Relaxed structures from a DFT study of interstitial C at the Si core of the Lomer edge dislocation in SiC (F-43m)

They can include metastable forms and reference structures, such as a clean host or a free molecule. Learned potentials proposed many of the starting structures, and made any amorphous part.

The defect in the dipole's cell (C281Si280, charge +2), relaxed in r2SCAN:
561
Lattice="15.3561 -15.482 -1.5404 15.3562 15.482 1.5401 0 0 12.3218" pbc="T T T"
Si 15.271 -13.825 0
C 13.89 -12.65 0
C 16.906 -12.721 0
Si 15.735 -9.393 0
Si 18.809 -9.435 0
Si 12.73 -9.315 0
Si 9.726 -9.203 0
C 20.423 -8.351 0
C 14.27 -8.26 0
C 17.306 -8.302 0
C 8.187 -8.188 0
C 11.266 -8.201 0
Si 6.65 -5.156 0.001
Si 9.726 -5.158 0
Si 12.74 -5.074 -0.001
Si 15.742 -4.996 -0.001
Si 18.828 -4.95 0
Si 21.969 -4.877 0
Si 25.119 -4.878 0
C 8.188 -4.166 0.001
C 11.201 -4.056 -0.001
C 5.179 -4.049 0.001
C 14.178 -3.916 -0.002
C 17.227 -3.868 -0.001
C 20.347 -3.795 0
C 26.743 -3.796 0
C 23.545 -3.696 0
Si 7.034 -1.019 0.008
Si 9.367 -1.041 0.003
Si 4.122 -0.703 -0.008
Si 12.284 -0.731 -0.02
Si 1.091 -0.594 -0.002
Si 15.297 -0.602 -0.002
Si 18.38 -0.522 0
Si 28.713 -0.52 -0.001
Si 21.561 -0.365 0
Si 25.53 -0.365 0
C 15.042 -14.911 1.541
Si 14.056 -11.563 1.541
Si 17.089 -11.631 1.542
C 15.647 -10.483 1.541
C 18.734 -10.549 1.543
C 12.668 -10.369 1.541
Si 8.187 -7.178 1.541
Si 11.27 -7.183 1.541
Si 14.285 -7.194 1.541
Si 17.322 -7.192 1.541
Si 20.431 -7.195 1.542
Si 23.542 -7.197 1.543
C 6.641 -6.168 1.541
C 9.733 -6.168 1.541
C 12.778 -6.115 1.54
C 15.79 -6.085 1.541
C 18.869 -6.077 1.54
C 21.988 -6.038 1.541
Si 8.19 -3.169 1.54
Si 5.249 -3.012 1.54
Si 11.139 -3.023 1.54
Si 14.072 -2.843 1.54
Si 17.119 -2.769 1.54
Si 20.269 -2.669 1.54
Si 26.823 -2.669 1.54
Si 23.545 -2.536 1.54
C 6.775 -2.031 1.541
C 9.615 -2.045 1.54
C 3.913 -1.765 1.541
C 12.482 -1.782 1.54
C 15.492 -1.685 1.54
C 18.578 -1.619 1.54
C 28.515 -1.617 1.54
C 21.781 -1.483 1.54
C 25.31 -1.483 1.54
Si 10.546 1.267 1.539
Si 5.896 1.375 1.541
Si 2.943 1.588 1.541
Si 13.444 1.571 1.54
Si 16.464 1.653 1.54
Si 19.459 1.756 1.54
Si 27.631 1.758 1.54
C 8.81 1.94 1.537
Si 22.259 2.087 1.54
Si 24.829 2.087 1.54
C 7.632 2.361 1.546
C 11.735 2.647 1.54
C 4.626 2.669 1.541
C 14.823 2.757 1.54
C 17.841 2.831 1.54
C 20.709 3.052 1.54
C 26.378 3.052 1.54
C 23.544 3.325 1.54
Si 6.608 5.981 1.54
Si 9.743 5.961 1.54
Si 12.911 6.04 1.54
Si 15.992 6.087 1.54
Si 18.999 6.167 1.54
Si 22.004 6.279 1.54
C 8.182 7.111 1.54
C 11.293 7.117 1.54
C 14.418 7.175 1.54
C 17.458 7.222 1.54
C 20.463 7.281 1.54
Si 18.996 10.413 1.54
Si 12.904 10.53 1.54
Si 15.993 10.489 1.54
C 14.508 11.616 1.54
C 17.56 11.573 1.539
Si 15.292 -13.824 3.081
C 13.904 -12.651 3.081
C 16.948 -12.724 3.081
Si 15.736 -9.393 3.082
Si 18.81 -9.435 3.086
Si 12.731 -9.316 3.081
Si 9.726 -9.203 3.081
C 14.271 -8.26 3.081
C 17.306 -8.301 3.082
C 20.421 -8.348 3.083
C 8.187 -8.188 3.081
C 11.267 -8.201 3.081
Si 6.65 -5.156 3.081
Si 9.726 -5.158 3.081
Si 12.74 -5.074 3.081
Si 15.742 -4.996 3.082
Si 18.828 -4.95 3.081
Si 21.969 -4.877 3.082
Si 25.119 -4.878 3.081
C 8.188 -4.165 3.08
C 11.201 -4.056 3.081
C 5.179 -4.049 3.08
C 14.178 -3.916 3.083
C 17.227 -3.867 3.081
C 20.347 -3.795 3.081
C 26.743 -3.795 3.081
C 23.545 -3.696 3.081
Si 7.034 -1.02 3.073
Si 9.366 -1.041 3.077
Si 4.122 -0.703 3.09
Si 12.284 -0.731 3.1
Si 1.091 -0.594 3.083
Si 15.297 -0.602 3.082
Si 18.38 -0.522 3.081
Si 28.713 -0.52 3.081
Si 21.561 -0.365 3.081
Si 25.53 -0.365 3.081
C 10.605 0.308 3.113
C 5.836 0.366 3.092
C 2.76 0.506 3.082
C 13.633 0.493 3.083
C 16.697 0.568 3.081
C 19.778 0.67 3.081
C 27.313 0.671 3.081
C 22.728 1.069 3.081
C 24.361 1.07 3.081
Si 11.513 3.744 3.088
Si 4.84 3.761 3.091
Si 14.636 3.847 3.082
Si 17.673 3.918 3.081
Si 20.615 4.103 3.081
Si 26.471 4.103 3.081
Si 23.543 4.29 3.081
C 6.562 4.803 3.082
C 9.769 4.769 3.074
C 12.981 4.921 3.081
C 16.078 4.996 3.081
C 19.06 5.113 3.081
C 22.015 5.275 3.081
C 25.071 5.275 3.081
Si 11.294 8.279 3.08
Si 14.407 8.288 3.081
Si 17.446 8.289 3.081
Si 20.461 8.3 3.081
C 9.741 9.442 3.081
C 12.86 9.4 3.08
C 15.941 9.398 3.081
C 18.955 9.37 3.081
Si 17.672 12.65 3.081
Si 14.619 12.716 3.08
C 16.25 13.804 3.081
Si 8.144 3.743 3.28
C 15.055 -14.909 4.621
Si 14.063 -11.563 4.621
Si 17.107 -11.631 4.622
C 18.749 -10.557 4.622
C 15.656 -10.487 4.621
C 12.672 -10.37 4.621
Si 8.187 -7.178 4.621
Si 11.27 -7.183 4.621
Si 14.285 -7.195 4.622
Si 17.323 -7.192 4.623
Si 20.431 -7.195 4.626
Si 23.543 -7.199 4.626
C 6.641 -6.167 4.621
C 9.733 -6.168 4.621
C 12.777 -6.115 4.622
C 15.79 -6.085 4.622
C 18.868 -6.076 4.622
C 21.989 -6.038 4.622
Si 8.188 -3.166 4.619
Si 5.25 -3.01 4.619
Si 11.133 -3.021 4.622
Si 14.067 -2.841 4.628
Si 17.115 -2.767 4.622
Si 20.267 -2.668 4.621
Si 26.824 -2.668 4.621
Si 23.545 -2.536 4.621
C 6.774 -2.028 4.613
C 9.61 -2.041 4.619
C 3.915 -1.765 4.627
C 12.476 -1.784 4.635
C 15.486 -1.683 4.623
C 18.574 -1.618 4.622
C 28.517 -1.616 4.621
C 21.78 -1.483 4.621
C 25.311 -1.483 4.621
Si 6.18 1.439 4.626
Si 10.226 1.41 4.621
Si 3.01 1.59 4.624
Si 13.373 1.58 4.622
Si 16.443 1.655 4.621
Si 19.451 1.757 4.621
Si 27.638 1.758 4.621
Si 22.257 2.087 4.621
Si 24.831 2.087 4.621
C 8.153 2.423 4.615
C 4.748 2.66 4.623
C 11.628 2.651 4.622
C 14.784 2.755 4.621
C 17.828 2.83 4.621
C 20.705 3.051 4.621
C 26.382 3.051 4.621
C 23.544 3.325 4.621
Si 6.602 5.978 4.649
Si 9.758 5.962 4.64
Si 12.913 6.04 4.624
Si 15.992 6.087 4.622
Si 18.999 6.166 4.621
Si 22.004 6.279 4.621
C 8.184 7.11 4.622
C 11.3 7.123 4.62
C 14.42 7.176 4.621
C 17.458 7.222 4.621
C 20.463 7.281 4.621
Si 18.996 10.414 4.621
Si 12.905 10.53 4.621
Si 15.993 10.489 4.621
C 14.508 11.616 4.621
C 17.56 11.573 4.622
Si 15.299 -13.823 6.161
C 13.908 -12.651 6.161
C 16.958 -12.724 6.161
Si 15.739 -9.395 6.161
Si 18.817 -9.438 6.161
Si 12.732 -9.316 6.161
Si 9.726 -9.204 6.161
C 20.427 -8.351 6.161
C 14.273 -8.262 6.161
C 17.31 -8.304 6.161
C 8.187 -8.188 6.161
C 11.267 -8.202 6.161
Si 6.65 -5.155 6.161
Si 9.724 -5.156 6.161
Si 12.737 -5.073 6.162
Si 15.74 -4.995 6.163
Si 18.826 -4.948 6.162
Si 21.969 -4.876 6.161
Si 25.12 -4.878 6.161
C 8.187 -4.163 6.16
C 11.198 -4.056 6.162
C 5.18 -4.048 6.16
C 14.175 -3.916 6.165
C 17.224 -3.866 6.162
C 20.345 -3.794 6.161
C 26.744 -3.795 6.161
C 23.545 -3.696 6.161
Si 7.039 -1.029 6.161
Si 9.342 -1.038 6.162
Si 4.16 -0.681 6.163
Si 12.225 -0.693 6.164
Si 1.107 -0.589 6.162
Si 15.274 -0.594 6.162
Si 18.371 -0.52 6.161
Si 28.72 -0.519 6.161
Si 21.558 -0.365 6.161
Si 25.532 -0.364 6.161
C 5.888 0.383 6.161
C 10.494 0.372 6.164
C 2.784 0.512 6.162
C 13.594 0.506 6.162
C 16.679 0.571 6.161
C 19.77 0.671 6.161
C 27.319 0.672 6.161
C 22.727 1.069 6.161
C 24.361 1.069 6.161
Si 8.18 3.589 6.184
Si 4.887 3.767 6.166
Si 11.484 3.761 6.165
Si 14.623 3.848 6.162
Si 17.668 3.918 6.161
Si 20.613 4.102 6.161
Si 26.474 4.103 6.161
Si 23.543 4.289 6.161
C 6.587 4.788 6.164
C 9.78 4.778 6.161
C 12.978 4.919 6.161
C 16.074 4.994 6.161
C 19.058 5.112 6.161
C 22.015 5.274 6.161
C 25.072 5.274 6.161
Si 11.297 8.28 6.164
Si 14.408 8.288 6.162
Si 17.447 8.289 6.162
Si 20.461 8.3 6.161
C 9.742 9.443 6.161
C 12.862 9.402 6.161
C 15.942 9.398 6.162
C 18.955 9.37 6.161
Si 14.621 12.717 6.162
Si 17.674 12.652 6.164
C 16.252 13.805 6.163
C 15.055 -14.909 7.701
Si 14.063 -11.563 7.701
Si 17.107 -11.631 7.7
C 18.749 -10.557 7.7
C 15.656 -10.487 7.701
C 12.672 -10.37 7.701
Si 8.186 -7.178 7.701
Si 11.269 -7.183 7.701
Si 14.284 -7.195 7.701
Si 17.323 -7.192 7.7
Si 20.431 -7.195 7.697
Si 23.543 -7.199 7.696
C 6.641 -6.166 7.701
C 9.731 -6.168 7.701
C 12.776 -6.116 7.701
C 15.79 -6.086 7.701
C 18.868 -6.077 7.701
C 21.989 -6.038 7.701
Si 8.187 -3.166 7.701
Si 5.25 -3.01 7.701
Si 11.128 -3.018 7.701
Si 14.056 -2.832 7.701
Si 17.11 -2.765 7.701
Si 20.265 -2.668 7.701
Si 26.825 -2.668 7.701
Si 23.545 -2.536 7.701
C 6.771 -2.035 7.702
C 9.609 -2.042 7.701
C 3.923 -1.757 7.702
C 12.457 -1.766 7.701
C 15.477 -1.678 7.701
C 18.57 -1.616 7.701
C 28.52 -1.615 7.701
C 21.778 -1.482 7.701
C 25.312 -1.483 7.701
Si 6.216 1.438 7.702
Si 10.16 1.433 7.701
Si 3.028 1.595 7.701
Si 13.348 1.59 7.701
Si 16.433 1.657 7.701
Si 19.448 1.757 7.701
Si 27.641 1.758 7.701
Si 22.257 2.087 7.701
Si 24.831 2.087 7.701
C 8.184 2.404 7.701
C 4.769 2.659 7.701
C 11.606 2.653 7.701
C 14.773 2.754 7.701
C 17.823 2.83 7.701
C 20.704 3.05 7.701
C 26.384 3.051 7.701
C 23.544 3.324 7.701
Si 6.613 5.958 7.701
Si 9.757 5.951 7.701
Si 12.911 6.04 7.701
Si 15.991 6.087 7.701
Si 18.999 6.166 7.701
Si 22.004 6.278 7.701
C 8.187 7.108 7.701
C 11.3 7.124 7.701
C 14.42 7.176 7.701
C 17.458 7.221 7.701
C 20.463 7.281 7.701
Si 18.997 10.415 7.701
Si 12.906 10.531 7.702
Si 15.995 10.49 7.702
C 14.509 11.617 7.702
C 17.561 11.574 7.703
Si 15.292 -13.824 9.241
C 13.904 -12.651 9.241
C 16.948 -12.724 9.241
Si 15.736 -9.394 9.24
Si 18.81 -9.436 9.236
Si 12.73 -9.316 9.241
Si 9.726 -9.204 9.241
C 14.271 -8.261 9.241
C 17.307 -8.302 9.24
C 20.421 -8.348 9.239
C 8.186 -8.188 9.241
C 11.266 -8.201 9.241
Si 6.649 -5.155 9.242
Si 9.724 -5.157 9.241
Si 12.737 -5.073 9.24
Si 15.74 -4.996 9.239
Si 18.826 -4.949 9.24
Si 21.969 -4.877 9.24
Si 25.12 -4.878 9.24
C 8.187 -4.163 9.243
C 11.198 -4.056 9.24
C 5.18 -4.048 9.243
C 14.175 -3.916 9.237
C 17.224 -3.867 9.24
C 20.345 -3.794 9.241
C 26.744 -3.795 9.241
C 23.545 -3.696 9.241
Si 7.039 -1.029 9.242
Si 9.342 -1.038 9.241
Si 4.16 -0.681 9.24
Si 12.225 -0.693 9.238
Si 1.107 -0.589 9.241
Si 15.274 -0.594 9.241
Si 18.371 -0.52 9.241
Si 28.72 -0.519 9.241
Si 21.558 -0.365 9.241
Si 25.532 -0.364 9.241
C 5.888 0.383 9.242
C 10.494 0.372 9.238
C 2.785 0.512 9.241
C 13.594 0.506 9.24
C 16.679 0.571 9.241
C 19.77 0.671 9.241
C 27.319 0.672 9.241
C 22.727 1.069 9.241
C 24.361 1.069 9.241
Si 8.181 3.589 9.218
Si 4.887 3.767 9.237
Si 11.484 3.761 9.237
Si 14.623 3.848 9.24
Si 17.668 3.918 9.241
Si 20.613 4.102 9.241
Si 26.474 4.102 9.241
Si 23.543 4.289 9.241
C 6.587 4.787 9.239
C 9.781 4.778 9.241
C 12.978 4.919 9.241
C 16.074 4.994 9.241
C 19.058 5.112 9.241
C 22.015 5.274 9.241
C 25.072 5.274 9.241
Si 11.297 8.28 9.239
Si 14.408 8.288 9.241
Si 17.447 8.29 9.241
Si 20.461 8.301 9.241
C 9.742 9.443 9.241
C 12.862 9.402 9.242
C 15.942 9.398 9.242
C 18.956 9.371 9.241
Si 14.624 12.719 9.242
Si 17.681 12.657 9.242
C 16.257 13.808 9.242
C 15.042 -14.911 10.781
Si 14.056 -11.563 10.782
Si 17.089 -11.631 10.78
C 15.647 -10.483 10.781
C 18.734 -10.549 10.779
C 12.668 -10.369 10.781
Si 8.187 -7.178 10.782
Si 11.269 -7.183 10.781
Si 14.284 -7.195 10.781
Si 17.322 -7.192 10.78
Si 20.43 -7.195 10.78
Si 23.541 -7.197 10.778
C 6.641 -6.167 10.782
C 9.732 -6.168 10.782
C 12.777 -6.115 10.781
C 15.79 -6.085 10.78
C 18.868 -6.077 10.781
C 21.988 -6.038 10.781
Si 8.188 -3.166 10.784
Si 5.251 -3.01 10.784
Si 11.133 -3.021 10.78
Si 14.068 -2.842 10.775
Si 17.115 -2.767 10.78
Si 20.267 -2.668 10.781
Si 26.824 -2.669 10.781
Si 23.545 -2.536 10.781
C 6.774 -2.028 10.79
C 9.61 -2.042 10.783
C 3.915 -1.765 10.776
C 12.476 -1.784 10.767
C 15.486 -1.683 10.779
C 18.575 -1.618 10.781
C 28.517 -1.616 10.781
C 21.78 -1.483 10.781
C 25.311 -1.483 10.781
Si 6.18 1.439 10.777
Si 10.227 1.409 10.781
Si 3.01 1.59 10.779
Si 13.374 1.58 10.78
Si 16.443 1.655 10.782
Si 19.451 1.757 10.782
Si 27.638 1.758 10.782
Si 22.257 2.087 10.782
Si 24.831 2.087 10.782
C 8.154 2.423 10.788
C 4.748 2.66 10.78
C 11.629 2.651 10.78
C 14.784 2.754 10.782
C 17.828 2.83 10.782
C 20.705 3.051 10.782
C 26.382 3.051 10.781
C 23.544 3.325 10.782
Si 6.602 5.978 10.754
Si 9.758 5.963 10.762
Si 12.914 6.04 10.779
Si 15.993 6.087 10.78
Si 18.999 6.167 10.781
Si 22.004 6.279 10.781
C 8.184 7.109 10.78
C 11.3 7.123 10.783
C 14.42 7.176 10.781
C 17.459 7.222 10.781
C 20.463 7.281 10.781
Si 18.997 10.415 10.782
Si 12.905 10.531 10.782
Si 15.994 10.49 10.781
C 14.509 11.616 10.781
C 17.561 11.574 10.78
Si 8.146 3.744 12.121
C 10.606 0.307 12.289
C 5.837 0.366 12.312
C 2.76 0.506 12.321
C 13.633 0.493 12.319
C 16.697 0.568 12.321
C 19.778 0.67 12.322
C 27.313 0.671 12.322
C 22.729 1.07 12.322
C 24.361 1.07 12.322
Si 11.513 3.744 12.315
Si 4.84 3.76 12.312
Si 14.636 3.847 12.32
Si 17.673 3.918 12.322
Si 20.615 4.103 12.322
Si 26.471 4.103 12.322
Si 23.543 4.29 12.322
C 6.563 4.802 12.321
C 9.77 4.769 12.328
C 12.981 4.921 12.322
C 16.078 4.996 12.321
C 19.06 5.113 12.322
C 22.015 5.275 12.322
C 25.071 5.275 12.322
Si 11.294 8.279 12.322
Si 14.407 8.288 12.322
Si 17.447 8.289 12.322
Si 20.461 8.3 12.322
C 9.741 9.442 12.322
C 12.86 9.4 12.322
C 15.941 9.398 12.321
C 18.955 9.37 12.322
Si 14.621 12.717 12.321
Si 17.674 12.652 12.319
C 16.252 13.805 12.32
